First-principles data

Task: estimate the r²SCAN result for the 193Ir Mössbauer effect in tetragonal IrRh3Ti4 [P4/mmm].
Answer: Ir quadrupole splitting 0.04 mm/s

Task: estimate the r²SCAN result for orthorhombic hafnium sulphate (Hf(SO4)2) [Pnma] (at 300 K).
Answer: κL along b in a single 100 nm grain 1.6 W m-1 K-1

Q: What does r²SCAN give for monoclinic Zn2IrMg3 [P2/m]?
A: The stiffness coefficient c11 is 166 GPa and the stiffness coefficient c13 is 10.3 GPa.

Q: What does r²SCAN give for monoclinic Au2Pd8Mn [C2/m]?
A: The EFG Vzz (Au) is 0.75 ×10²¹ V/m² and the (Vxx − Vyy)/Vzz at the Au site is 0.70.

Q: What does r²SCAN give for a neutral vacant silicon site (VSi) in monoclinic ZnAg2SiO4 [Pc] (Si-rich)?
A: The E_f is 11.45 eV.

Task: estimate the r2SCAN with spin–orbit coupling result for tetragonal Pt6MnNb [P4/mmm].
Answer: MAE/V 0.64 MJ/m³, magnetic anisotropy energy (MAE) 0.49 meV per magnetic atom, magnetocrystalline anisotropy field μ₀H_A 3.4 T, hardness parameter κ 1.88 and upper bound on (BH)_max 45 kJ/m³

Task: estimate the HSE06 result for N in place of Si at the interface of SiO2 on Si(111), abrupt model (1.95×10¹⁴ per cm²) (remark: another sort of site lies lower; includes band bending; an idealized interface; this method failed its lab check).
Answer: dopant-induced potential step at the SiO2/Si interface (positive when SiO2 bands rise relative to Si) -0.25 eV

Task: estimate the r²SCAN result for Ti on InGaAs2(110).
Answer: γ_int -0.92 J m⁻²

Task: estimate the r²SCAN result for monoclinic SrK2P2O6 [C2/m] (at 300 K).
Answer: 50% thermal conductivity accumulation frequency at 100 nm grain size 79 1/cm

Q: What does r²SCAN give for hexagonal Al3FeSc3Si2 [P-62m]?
A: The mean spins by Hirshfeld partitioning (Fe) is 1.63 μB.

Q: What does r2SCAN+rVV10 and r2SCAN give for Ca2ZrSe4 [Pbam]?
A: The electron polaron effective mass is 1.3 m_e and the hole polaron effective mass is 1.1 m_e.

When ZnCu2SiTe4 (I-42m) is measured, the band gap is 1.47 eV (stannite, 300 K, direct) and the band gap is 1.47 eV (tetragonal).
Task: estimate the GW (G0W0 from r2SCAN) result for stannite ZnCu2SiTe4.
Answer: calculated minimum direct band gap 1.22 eV, calculated Eg (with SOC) 0.98 eV and calculated minimum direct band gap with spin-orbit coupling 1.05 eV

Task: estimate the r²SCAN result for orthorhombic PtY3O [Cmcm].
Answer: number of electrons per f.u. not assigned to any atom 0.13

Q: What does r2SCAN+rVV10 give for Sr2IrCu [R3m]?
A: The EFG Vzz (Ir) is 14.7 ×10²¹ V/m², the (Vxx − Vyy)/Vzz at the Ir site is 0.00, the magnitude of CQ(Ir) is 291 MHz and the highest Ir NQR frequency is 145 MHz.

Task: estimate the r2SCAN+rVV10 result for cubic C(100) deposited on tetragonal BaSrTi2O6(110) [perovskite (100)].
Answer: interfacial dipole 0.91 eV

Task: estimate the r2SCAN+rVV10 result for tetragonal Ru2SrBaSi2 [P4mm].
Answer: PDOS(EF) of barium 5d orbitals per eV per atom of Ba 0.47, PDOS(EF) of strontium 4d orbitals per eV per atom of Sr 0.34, PDOS(EF) of ruthenium 4d orbitals per eV per atom of Ru 0.43 and PDOS(EF) of silicon 3p orbitals per eV per atom of Si 0.28

Q: What does r²SCAN give for the 197Au Mössbauer effect in hexagonal AlAuHf4C2 [P-6m2]?
A: The Au quadrupole splitting is -4.37 mm/s, the EFG Vzz (Au) is -41.2 ×10²¹ V/m² and the (Vxx − Vyy)/Vzz at the Au site is 0.00.

Task: estimate the r²SCAN result for monoclinic Al2V2Nb [C2/m] (remark: The state that began with all its spins parallel has lost its moments, and lies 3.5 meV per spin above this order in r2SCAN, which is far less than parallel spins do in the model. So its spins don't follow the model, and none of these values can be relied on).
Answer: Néel transition temperature 113 K, fastest spin-wave speed 100 km/s and lowest spin-wave speed c_min 43 km/s

Task: estimate the HSE06 with a spin-orbit shift result for a MoSeS/Bi2Te3 heterobilayer.
Answer: calculated energy gap of Bi2Te3 0.439 eV and calculated energy gap of MoSeS 1.938 eV

Q: What does r2SCAN with spin–orbit coupling give for tetragonal Al2BiSe4 [P4/nnc]?
A: The Sa (undoped, 900 K) is 21 μV/K and the c-axis Seebeck coefficient αc (undoped, T = 900 K) is 333 μV/K.

Task: estimate the r2SCAN with spin–orbit coupling result for SrMnGe [P4/nmm].
Answer: orbital contribution to the Mn magnetic moment with spins oriented along the c axis 0.013 μB and orbital contribution to the Mn magnetic moment with spins oriented along the a axis 0.010 μB

Q: What does r2SCAN+rVV10 with HSE06 band edges give for an interstitial copper atom (Cu_i) in anti-CdCl2-type cesium monoxide (in the growth that favours it most)?
A: The defect formation energy with EF halfway between the VBM and CBM is 1.12 eV.

Q: What does r²SCAN give for tetragonal NpCu2BiO2S2 [P4mm]?
A: The local magnetic moment on Np is 3.35 μB.

Task: estimate the HSE06 result for interstitial H in 3R-MoSeS [R3m].
Answer: (+/0) charge transition level above the VBM 1.03 eV, (+/0) charge transition level below the CBM 0.34 eV, (0/-) charge transition level above the VBM 1.33 eV and (0/-) charge transition level below the CBM 0.04 eV